Compound & Symmetry & Case & Method & Electron-phonon coupling constant λ \\
\hline
Mg4RhPd6As6 & Im-3m & spin-orbit: if heavy & linear response in r²SCAN & 0.49 \\
Pd$_3$H$_2$ & R$\bar{3}$c & spin-orbit: if heavy & linear response in r²SCAN & 0.42 \\
VMo & Fd$\bar{3}$m & spin-orbit: if heavy & linear response in r²SCAN & 0.39 \\
Zr3TiN4 & P-3m1 & - & linear response in r²SCAN & 0.25 \\
Hf$_2$Zr$_3$Pt$_3$ & P6$_3$/mcm & - & linear response in r²SCAN & 0.78 \\
Y$_3$AlN & Pm$\bar{3}$m & - & linear response in r²SCAN & 0.22 \\
HfZrN2 & I41/amd & - & linear response in r²SCAN & 0.86 \\
Mg$_2$Cu$_3$Ge & R$\bar{3}$m & - & linear response in r²SCAN & 0.27 \\
CoAl$_6$Si$_2$ & P$\bar{6}$2m & - & linear response in r²SCAN & 0.29 \\
Zr$_2$InN MAX phase & - & - & linear response in r²SCAN & 0.42 \\
Mg$_2$TiB$_6$ & P6/mmm & spin-orbit: if heavy & linear response in r²SCAN & 0.50 \\
NiGe$_2$ & Fm$\bar{3}$m & spin-orbit: if heavy & linear response in r²SCAN & 0.40 \\
TiV2C3 & P-3m1 & spin-orbit: if heavy & linear response in r²SCAN & 0.81 \\
Sc$_2$Rh$_6$B & Fm$\bar{3}$m & - & linear response in r²SCAN & 0.28 \\
LiPdH3 & R-3c & spin-orbit: if heavy & linear response in r²SCAN & 0.52 \\
Sc$_2$NbC$_3$ & Immm & spin-orbit: if heavy & linear response in r²SCAN & 0.41 \\
Mo$_4$TcSi$_3$ & I4/mcm & spin-orbit: if heavy & linear response in r²SCAN & 0.71 \\
ZrNbN & P4/nmm & spin-orbit: if heavy & linear response in r²SCAN & 0.80 \\
Ti4NbN5 & I4/m & spin-orbit: if heavy & linear response in r²SCAN & 0.86 \\
Ir$_4$Si$_5$ & P2$_1$/m & - & linear response in r²SCAN & 0.31 \\
LiNbB$_4$ & P6/mmm & spin-orbit: if heavy & linear response in r²SCAN & 0.15 \\
ScZr$_3$MoTc$_7$ & Cm & - & linear response in r²SCAN & 1.31 \\
BaNi$_2$P$_2$ & I4/mmm & spin-orbit: if heavy & linear response in r²SCAN & 0.65 \\
LiV$_3$B$_8$ & P6/mmm & spin-orbit: if heavy & linear response in r²SCAN & 0.31 \\